Computed values

According to DFT-HSE06, orthorhombic V6Mo3MnCr2 (Cmmm, orthorhombic) (uniaxial strain ∥ [010]: -1.2%) has a V/N of 13 Å³/atom.